## carbon diselenide in #60
r2SCAN+rVV10 results
remark: doubtful: it includes the strain energy of another functional's geometry
E_f: 0.7 eV atom⁻¹